{"compound": "amorphous Si3N4 with F and NH surface densities of 4.3 and 4.3 nm⁻², respectively", "system": "etch step (*N)2(*NH)SiF + HF(g) + HF(g) → (*N)2SiF2···*NH2 + HF(g) (HF adding across the Si-N back bond (to *NH), with a second HF as the proton's relay), Si with F at 1.59 Å and N at 1.69, 1.80 and 1.84 Å in the initial state, 1.16 nm² per cell", "method": "rev-vdW-DF2//r2SCAN+rVV10", "remark": "not checked against measurements; its edge-sharing tetrahedra may be unusually reactive; one patch of a glass that a learned potential made; one site of one small amorphous model; other bonds change too; the surface is metastable, as it has a lower form", "E_rxn (non-interacting products minus non-interacting reactants) [eV]": -2.67}
{"compound": "the reaction N2O* → NO* + N* on Ir(111) precovered with 1.9 hfac per nm²", "system": "1.61 nm² cell, hfac: hexafluoroacetylacetonate", "method": "RPBE//rev-vdW-DF2", "remark": "not checked against measurements", "reaction energy E_rxn, non-interacting separate adsorbates [eV]": -1.48}
{"compound": "(0001) surface of GaN with an Cl : top-Ga ratio of 3 : 4", "system": "etch step *GaCl + *N + HF(g) + H2O(g) → *GaCl-F + *N-H + H2O(g), where F is shared with Ga and Ga (HF splitting its H-F bond over GaCl and N, with H2O as the proton's relay), four-coordinate nitrogen site, initial bond distances to gallium 1.93, 1.94, 1.95 and 1.98 Å, 1.05 nm² cell", "method": "r2SCAN+rVV10", "remark": "not checked against measurements; other bonds change too; the polar slab has an unscreened field; the product isn't quite the equation's", "energy of the separated products relative to the separated reactants [eV]": 0.41, "final-state energy before desorption, relative to the separated reactants [eV]": -0.45, "energy to desorb the gaseous product [eV]": 0.86}
{"compound": "(110) surface of NiAl with 1.1 terrace Br per nm²", "system": "etch step *Ni + *Br → NiBr(g) (the Ni is an adatom, and takes Br from the terrace), 0.92 nm² surface cell", "method": "r2SCAN+rVV10", "remark": "not checked against measurements; another form of the site takes a further ligand with no barrier; the open-shell product is less sure", "ΔEr for forming the separated products [eV]": 3.20}
{"compound": "ZrBr* to Zr* + Br* step over Al-terminated D023 ZrAl3(110)", "method": "optB88-vdW//rev-vdW-DF2", "remark": "this method puts whole depositions too far uphill", "reaction energy E_rxn, non-interacting separate adsorbates [eV]": 0.75}
{"compound": "the reaction MoF5* → MoF4* + F* on Si-terminated Mo3Si(110) precovered with 17.7 Si per nm²", "system": "1.35 nm² cell", "method": "optB88-vdW//rev-vdW-DF2", "remark": "this method puts whole depositions too far uphill; the surface itself rearranges; the search may have missed a lower arrangement of the layer", "reaction energy E_rxn, non-interacting separate adsorbates [eV]": -0.51}
{"compound": "AlClI3* → AlClI2* + I* step on the (001) face of Al/Cu-terminated η2-CuAl, indexed with b < c < a", "method": "optB88-vdW//rev-vdW-DF2", "remark": "this method puts whole depositions too far uphill", "reaction energy E_rxn, non-interacting separate adsorbates [eV]": -0.20}
{"compound": "reaction Sc(Me-amd)(Cp)* → Sc(Cp)* + Me-amd* on Sc/Si-terminated ScSi(010) (axes c < a < b)", "system": "Me-amd: N,N'-dimethylacetamidinate", "method": "optB88-vdW//rev-vdW-DF2", "remark": "this method puts whole depositions too far uphill", "reaction energy E_rxn, non-interacting separate adsorbates [eV]": 1.40}
{"compound": "O3(ads) → O2(ads) + O(ads) on Rh(211) at an O precoverage of 7.5 nm⁻²", "system": "surface cell area 1.07 nm²", "method": "RPBE//rev-vdW-DF2", "remark": "not checked against measurements; a stray imaginary mode, so a lower structure may lie near; an adsorbed state may be short-lived; it may split as it lands", "reaction energy E_rxn, non-interacting separate adsorbates [eV]": -2.08}
{"compound": "reaction Ti(C6H6)* → Ti(cyclo[CCHCHCHCHCH])* + H* on Si/Ti-terminated Ti5Si3(0001)", "method": "r2SCAN+rVV10//rev-vdW-DF2", "remark": "this method puts whole depositions too far uphill; run without spin, with rev-vdW-DF2's change with spin added; the program warned about an electronic state", "reaction energy E_rxn, non-interacting separate adsorbates [eV]": -0.77}
{"compound": "amorphous Ta3N5", "system": "reaction Ta-N + NH3 → Ta-NH2 + H-N of one molecule with one Ta-N bond, at one 2.08 Å bond picked as typical, with the attacked Ta bonded to 6 N, and the leaving N to 4 Ta at angles of 99°, 103° and 110° to the bond", "method": "PBE0-D3(BJ) on r2SCAN+rVV10 geometries", "remark": "the same calculation in r2SCAN+rVV10 missed its lab check on reaction energies; a learned potential made the glass; other bonds change too; the search is unsure in glasses with a metal; the molecule splits at another bond first; the attacked bond doesn't fully break; the search may have missed a lower form", "product-state energy with the free molecule plus empty glass as the zero of energy (negative = more stable) [eV]": 1.19}
{"compound": "HCOOH* → HCOO* + H* over Mo(110) carrying 1.1 PhMe/nm²", "system": "surface cell area 1.75 nm²", "method": "rev-vdW-DF2", "remark": "not checked against measurements", "reaction energy E_rxn, non-interacting separate adsorbates [eV]": -1.21}
{"compound": "reaction AlH(Me-amd)* → Al(Me-amd)* + H* on Al/Ru-terminated RuAl(110)", "system": "Me-amd: N,N'-dimethylacetamidinate", "method": "RPBE//rev-vdW-DF2", "remark": "this method puts whole depositions too far uphill", "reaction energy E_rxn, non-interacting separate adsorbates [eV]": 0.13}
{"compound": "*SiClI2 → *SiI2 + *Cl on Mo5Si3(110) (Si-terminated)", "method": "rev-vdW-DF2", "remark": "not checked against measurements", "reaction energy E_rxn, non-interacting separate adsorbates [eV]": -0.68}
{"compound": "reaction Al(CH3CH(CH2)CH3)(acac)* → Al(CH3CH(CH2)CH3)* + acac* on Al-terminated Ni2Al3(10-11)", "system": "acac: acetylacetonate", "method": "RPBE//rev-vdW-DF2", "remark": "this method puts whole depositions too far uphill", "reaction energy E_rxn, non-interacting separate adsorbates [eV]": -0.10}
{"compound": "otherwise hydrogen-terminated Si(001)-2×1 surface", "system": "reaction SnH3* + H* → SnH2* + H2(g) (elimination from an adsorbed fragment; the group's H leaves with the other site's H) at the two atoms of one dimer (Si-SnH3 and Si-H), 2.36 nm² supercell", "method": "r2SCAN+rVV10", "remark": "not checked against measurements; a state may be no true minimum; the path's product lies well above the lowest", "ΔE_rxn to the adsorbed products, prior to product desorption [eV]": 1.99, "energy of desorption of the volatile reaction product [eV]": 0.03}